Computed values

formula; symmetry; system; theory; remark; result
the gas-phase dissociation GaCl3(NCMe)⁺ → GaCl3 + MeCN⁺; -; NCMe: acetonitrile; ωB97M-V//ωB97X-D3(BJ); not checked against measurements; dissociation energy at 0 K 2.86 eV
amorphous Al2O3 with 7.2 OH per nm²; -; "reaction O-H* + Mo(PhEt)2 → O-Mo(PhEt)(PhEt·H)* (Mo(PhEt)2 = bis(ethylbenzene)molybdenum) at a full inhibitor layer of (dimethylamino)trimethylsilane (bound by SiMe3(NMe2) + H* → SiC3H9* + C2H7N; 2.7 per nm²), 1.11 nm² cell"; rev-vdW-DF2//r2SCAN+rVV10; "not checked against measurements; a spectator ligand has slipped on or left its metal; one patch of a glass that a learned potential made; the slab has a lower form"; "saddle-point energy relative to the isolated reactants 3.53 eV; transition-state energy difference between the inhibited and uninhibited surfaces (inhibited − uninhibited, each at its best site) 3.07 eV; reaction energy before product desorption, relative to the separated reactants 2.48 eV"
loss of one H atom from adsorbed CNH to the Co(0001) surface, leaving CN* and H*; -; -; harmonic transition-state theory on rev-vdW-DF2; this method missed its lab check on barriers; "log₁₀ of the forward rate constant kf (s⁻¹) at 200 °C 6.1; log₁₀ of the forward rate constant kf (s⁻¹) at 300 °C 7.2; log₁₀ of the forward rate constant kf (s⁻¹) at 400 °C 8.0; log10 of the site-normalized backward rate constant in s⁻¹ at unit coverages, 300 °C 3.8"
the reaction TiI4* + SiI3* → TiI3* + SiI4* on Si-terminated C49-TiSi2(021) (axes a < c < b); -; -; harmonic transition-state theory on optB88-vdW//rev-vdW-DF2; "the same calculation in rev-vdW-DF2 missed its lab check on barriers; the surface itself rearranges; an adsorbate has partly split; close to its periodic image, so may depend on the cell's size; further bonds break past the saddle"; "lg(kf/s⁻¹) at 200 °C, site-normalised, unit coverages 1.3; lg(kf/s⁻¹) at 300 °C, site-normalised, unit coverages 3.5; lg(kf/s⁻¹) at 400 °C, site-normalised, unit coverages 5.0"
SiOCN glass (H atomic fraction 11%, model stoichiometry Si40O40N18C10H14); -; reaction Si-N + NH3 → Si-NH2 + H-N of one molecule with one Si-N bond, one representative 1.77 Å bond forming Si–N–Si angles of 107° and 122°, with 1 O, 2 N and 1 C ligands on the attacked Si and 3 Si on the leaving N; r2SCAN on r2SCAN+rVV10 geometries; "not checked against measurements; the glass is a bond-switching model; other bonds change too"; pre-reactive complex energy relative to the separated reactants (free molecule and empty glass) 1.84 eV
a regular Hf-O bond near the interface of amorphous HfO2 on amorphous InGaZn4O7; -; 1.7 Å into the amorphous HfO2 from interface 2, total charge 0, reaction: among the atoms of Hf-O + HF, a step that breaks In-F, Zn-F, Hf-O, Hf-O and O-H and forms Zn-O, O-H, Hf-F and Hf-F; HISS; "one path at one site in one model; a more direct path may be much lower; not checked against measurements"; ETS − E(site⁰) − E(HF, gas) 1.78 eV
Cl⁻ production by DEA to gas-phase SF3Cl with SF3 as the neutral fragment; -; -; r2SCAN-D4//ωB97X-D3(BJ); not checked against measurements; thermochemical threshold at 0 K -1.20 eV
IrZr2; I4/mcm; r2SCAN lattice parameters and atomic positions; r2SCAN + spin-orbit coupling + Boltzmann transport with a constant mean free path; "the same calculation in r2SCAN missed its lab check; the lattice has imaginary phonons at 295 K in one or more functionals; the mean Hall coefficient's sign depends on the scattering that is assumed"; "apparent charge-carrier density from the modulus of the mean Hall constant at 295 K 4.46 ×10²² cm⁻³; ratio of Hall mobility to mean free path (in nm) at 295 K 0.914 cm2/V·s"
SiCO glass without hydrogen (carbon content 9 at.%, represented by Si42C10O64); -; one Kr atom, in the ring of 12 Si, 1 C and 11 O forming one cell's limiting constriction, whose centre lies 2.78 Å from the nearest atom of the undistorted network, shortest contact 2.90 Å for Kr···O; rev-vdW-DF2 on r2SCAN+rVV10 geometries; "not checked against measurements; the glass is a bond-switching model"; "permeation activation energy EP (maximum along the most favorable pathway through the glass, measured from the free gas) 0.16 eV; ETS − E_min for diffusion (TS: highest point of the easiest path through the glass, min: lowest-energy site) 0.48 eV"
froodite (Bi2Pd); -; relaxed using the r2SCAN functional, b the shortest axis and a the longest; HSE06 + Boltzmann transport with a constant mean free path; the same calculation in r2SCAN missed its lab check; "apparent charge-carrier density from the modulus of the mean Hall constant at 295 K 3.18 ×10²² cm⁻³; ratio of Hall mobility to mean free path (in nm) at 295 K 1.13 cm2/V·s"
pre-reaction complex of the gas-phase ligand exchange NbBr5 + SiH3N(CH3)2 → Nb(N(CH3)2)Br4 + SiH3Br; -; singlet state; PBE0-D3(BJ)//ωB97X-D3(BJ); not checked against measurements; ΔH_298 with respect to the isolated reactants -61.7 kJ/mol
gaseous TeCl(NEtMe); -; name: chloro(ethylmethylamido)tellurium; binary-encounter-Bethe (BEB) theory on Hartree-Fock orbitals with an ωB97M-V threshold; not checked against measurements; "Maxwellian EII rate coefficient at kT_e = 2 eV 7.5e-16 m³/s; Maxwellian EII rate coefficient at kT_e = 3 eV 4.9e-15 m³/s; Maxwellian EII rate coefficient at kT_e = 5 eV 2.8e-14 m³/s; Maxwellian EII rate coefficient at kT_e = 10 eV 1.3e-13 m³/s"
an isolated pair of neutral Kr and Sb atoms; -; lowest electronic state found, classical scattering by the repulsive part of the potential, by centre-of-mass energy; scalar-relativistic ωB97M-V; not checked against measurements; "transport cross section at 100 eV 5.38 Å²; transport cross section at 300 eV 3.28 Å²; transport cross section at 1000 eV 1.81 Å²; transport cross section at 3000 eV 0.943 Å²"
α-PbO2-type polymorph of TiO2 with 2 substitutional Gd (Ti site) and 1 O vacancy per 12 TiO2 units; -; stress-free, lowest-energy arrangement identified; LDA; "the same calculation in r2SCAN+rVV10 missed its lab check; the rutile cell is partly reconstructed; the rutile cell can't hold a distortion that may lower it; the α-PbO2-type cell is partly reconstructed; these methods wrongly put other TiO2 phases below rutile; the α-PbO2-type cell's phonons weren't tested"; total energy with respect to the rutile phase -94.2 meV per formula unit
step RhCl(CO)2* + H* → Rh(CO)2* + HCl* on Rh(111) with a preadsorbed H coverage of 6.0 nm⁻²; -; surface cell area 1.01 nm²; harmonic transition-state theory on rev-vdW-DF2; "this method missed its lab check on clean surfaces' barriers; only an estimate, as no saddle converged; may be too fast, as any rise to the separated fragments isn't counted"; "lg(kf/s⁻¹) at 200 °C, site-normalised, unit coverages -2.9; lg(kf/s⁻¹) at 300 °C, site-normalised, unit coverages 0.3; lg(kf/s⁻¹) at 400 °C, site-normalised, unit coverages 2.5"
an isolated pair of neutral Ni and Sn atoms; -; lowest electronic state found, spin-unrestricted; scalar-relativistic r2SCAN; spin-contaminated, so the true ground state's may differ; difference between the numbers of majority- and minority-spin electrons at 2.2 Å 0.00
Zr; P63/mmc; Cu migration by the interstitial mechanism; optB86b-vdW on r2SCAN geometries; "not checked against measurements; a lower path may be missing"; dissolution energy of Cu at the rate-limiting saddle point (reference: bulk copper) 1.76 eV
H⁻ production by DEA to gas-phase AsH2Cl with AsHCl as the neutral fragment; -; -; CCSD(T)//ωB97X-D3(BJ); not checked against measurements; thermochemical threshold at 0 K 2.22 eV
gaseous Sn(tBu)(NMe2)2⁻; -; singlet, anion of: (tert-butyl)bis(dimethylamido)tin; ωB97X-D3(BJ); -; "q_Hirshfeld(Sn) 0.15 e; net charge on the tert-butyl ligand from Hirshfeld population analysis -0.36 e; Hirshfeld group charge per coordinated dimethylamide -0.39 e"
MgIn3; Pm-3m; r2SCAN structure; r2SCAN + spin-orbit coupling + Boltzmann transport with a constant mean free path; not checked against measurements; "three-axis average of the transverse orbital MR at a field-mean free path product of 100 T nm 1.5 %; three-axis average of the transverse orbital MR at a field-mean free path product of 1000 T nm 41 %; longitudinal orbital magnetoresistance Δρ/ρ at Bℓ = 100 T nm, averaged over three axes 0.68 %; longitudinal orbital magnetoresistance Δρ/ρ at Bℓ = 1000 T nm, averaged over three axes 13 %"
a Si vacancy near the interface of Si4O5N2 on Si(001); -; 8.9 Å into the Si from interface 2, at a site bonded to 4 Si; HISS; "one site in one model; a nearby site is lower; a lower state of another sort isn't counted; the defect moves or rebonds away from this site; a broken-symmetry spin state; the same calculation in HSE06 missed its lab check"; U_eff = E(q+1) + E(q−1) − 2E(q) at q = -1 0.27 eV
low-cristobalite SiO2(101) carrying 4.9 single silanol (≡Si–OH) sites per nm²; -; etch step (*O)Si(CH3)3 + H2O(g) → *OH + Si(CH3)3(OH)(g) (H2O breaking the last Si-O back bond), 1.63 nm² surface cell; HSE06-D3(BJ)//r2SCAN+rVV10; -; "theoretical energy gap Eg of the thin slab with its surface states prior to the reaction 6.77 eV; E_HOMO − E_vac of the slab before reaction -7.97 eV; E_LUMO − E_vac of the slab before reaction -1.21 eV; theoretical band gap of the thin slab at the transition state, including surface states 5.81 eV; theoretical thin-slab E_gap incl. surface states after reaction and desorption of any volatile product 7.76 eV; highest occupied energy level of the slab relative to vacuum after the reaction step and removal of any gaseous product -9.22 eV"
gas-phase reaction SnH3(hmds) → SnH2 + SiMe3(NHSiMe3); -; hmds: bis(trimethylsilyl)amido; transition-state theory on ωB97M(2)//PBE0-D3(BJ); not checked against measurements; "log10[k∞(200 °C)/s⁻¹] -9.2; log10[k∞(300 °C)/s⁻¹] -5.3; log10[k∞(400 °C)/s⁻¹] -2.6"
bare amorphous InGaZnO4 substrate; -; "C atom (in CH3; bonded to 3 H, and to In of the surface) of reacted (3-dimethylaminopropyl)dimethylindium (split into C6H15InN (on O) and CH3 (on In)), surface concentration Γ = 0.86 nm⁻²"; PBEsol ΔSCF on r2SCAN+rVV10 geometries; "its lab check passed, but had no case like this; one small patch, and a learned potential made the glass; other products may be lower"; C 1s binding energy (referenced to the vacuum level of the adsorbate-free surface, calibrated to one measured line) 289.54 eV